| Compound | Symmetry | Case | Functional | Remark | Result |
|---|---|---|---|---|---|
| fluorite CaF2 | - | +1% biaxial strain parallel to (110) | PET-OMat-S (machine-learned potential) | - | E_strain 1.202 meV per atom; average in-plane stress (tensile positive) 1.337 GPa |
| La3Bi6SbAs2 | C2/m | -0.5% biaxial strain parallel to (010) | PET-OMat-S (machine-learned potential) | doubtful: it relaxed to a cell whose proportions differ from the given one's by over 8% | E_strain 0.502 meV per atom; average in-plane stress (tensile positive) -0.562 GPa |
| GaAl2P3 | Imm2 | uniaxially strained by +2% along [100], zero transverse strain | r²SCAN | - | E_strain 4.193 meV per atom; uniaxial stress (tension positive) 3.300 GPa |
| LiSc2NbO6 | R3 | +1.5% biaxial strain parallel to (0001) | r²SCAN | - | E_strain 5.095 meV per atom; average in-plane stress (tensile positive) 4.637 GPa |
| In5GaP4Sb2 | C222 | uniaxial strain ∥ [010]: +1% | MACE-MPA-0 (machine-learned potential) | - | E_strain 0.341 meV per atom; uniaxial stress (tension positive) 0.394 GPa |
| CuIn2AsSe2 | I-4m2 | +3% biaxial strain parallel to (001) | WC | - | E_strain 8.351 meV per atom; average in-plane stress (tensile positive) 1.675 GPa |
| rhombohedral KNbO3 | R3m | under +1.5% shear between [11-20] and [1-100] | r²SCAN+D3(BJ)-ATM | - | E_strain 0.687 meV per atom; stress in shear 1.154 GPa |
| AgTlTe | Pnma | +0.8% biaxial strain in the (001) plane | PET-OMat-S (machine-learned potential) | - | E_strain 0.341 meV per atom; average in-plane stress (tensile positive) 0.234 GPa |
| GaAl4N2P3 | I-4m2 | +0.8% biaxial strain parallel to (001) | LDA | - | E_strain 0.918 meV per atom; average in-plane stress (tensile positive) 1.226 GPa |
| ordered Si0.5Ge0.5 | P-3m1 | ε_biax = +1.5% in the (0001) plane, all other strains zero | BEEF-vdW | - | E_strain 5.417 meV per atom; average in-plane stress (tensile positive) 2.639 GPa |
| Sn2O3 | C2/m | +2% biaxial strain in the (001) plane | r²SCAN+D3(BJ) | - | E_strain 4.670 meV per atom; average in-plane stress (tensile positive) 2.279 GPa |
| ordered Mg0.5Zn0.5S0.25Te0.75 | Pmm2 | uniaxially strained by +3% along [100], zero transverse strain | PET-MAD-S 1.6 (machine-learned potential) | - | E_strain 5.675 meV per atom; uniaxial stress (tension positive) 2.051 GPa |